Simulation summary

formula, space group, case, method, remark, surface energy σ [J m-2], measured
MnP-type PtGe, #62, "(100) surface, 11.5 Å slab", MACE-MPA-0 (machine-learned potential), -, 1.2, -
SiC, R3m, "(11-20) surface, 6.2 Å film", DFT (LDA), doubtful: it includes the strain energy of another functional's geometry, 2.9, SiC (phase not stated): mean surface energy 2.8 J/m² (ceramic)
InN, #216, "(110) surface, 8.9 Å slab", revTPSS, doubtful: it includes the strain energy of another functional's geometry, 1.4, -
YSc3InN5, #44, "(010) surface, 6.9 Å slab", DFT-PBEsol, -, 1.1, -
IrPtSi2, #31, "(100) surface, 3.5 Å slab", vdW-DF-cx, doubtful: it includes the strain energy of another functional's geometry, 1.8, -
laurionite-type HPbOBr, -, "(100) surface, 7.3 Å slab", PET-OMAD-S (machine-learned potential), -, 0.3, -
L12 FeNi3, -, "(111) surface, 4.0 Å slab", MACE-MPA-0 (machine-learned potential), -, 1.9, -
MoPt2, #71, "(001) surface, 12.5 Å slab", DFT-PBE, -, 2.2, -
MgS2, #166, "(11-20) surface, 9.8 Å slab", vdW-DF-cx, doubtful: it includes the strain energy of another functional's geometry, 0.8, -
ordered Sc0.5In0.5N, #12, "(100) surface, 13.6 Å slab", PET-OMat-S (machine-learned potential), -, 0.8, -
NiSi2, #225, "(110) surface, 7.6 Å slab", DFT-PBE, doubtful: it includes the strain energy of another functional's geometry, 1.0, -
Ga2AlAsSb2, I-4m2, "(100) surface, 8.0 Å film", SevenNet-0 (machine-learned potential), -, 0.1, -
In3Sr, #194, "(0001) surface, 7.5 Å slab", DFT-PBE, doubtful: it includes the strain energy of another functional's geometry, 0.5, -
Nb2C, #164, "(11-20) surface, 7.8 Å slab", DFT-PBEsol, doubtful: it includes the strain energy of another functional's geometry, 3.2, -
YSc2InN4, #119, "(100) surface, 4.6 Å slab", DFT-PBE, doubtful: it includes the strain energy of another functional's geometry, 0.8, -
HfZr2N3, P-3m1, "(10-10) surface, 11.1 Å film", DFT (LDA), doubtful: it includes the strain energy of another functional's geometry, 3.0, -